Simulation summary

| crystal | space group | theory | volume [Å³/atom] |
|---|---|---|---|
| Ca2AgAu6 | P-3m1 | r2SCAN meta-GGA | 20.8 |
| Rh4Zn3Sb | I4/mmm | r2SCAN meta-GGA | 14.1 |
| Cs2KSn2Cl7 | I4/mmm | r²SCAN+rVV10 | 34.9 |
| trigonal Sc2Mg | P-3m1 | r2SCAN meta-GGA | 24.4 |
| tetragonal NaAcTe2O8 | I-4 | r2SCAN meta-GGA | 14.8 |
| PrTbO2Br2 | P4mm | r²SCAN+rVV10 | 20.5 |
| tetragonal ordered InTe0.5Se0.5 | P4mm | r²SCAN+rVV10 | 27.5 |
| cubic HfZrFeRh | F-43m | r2SCAN meta-GGA | 16.9 |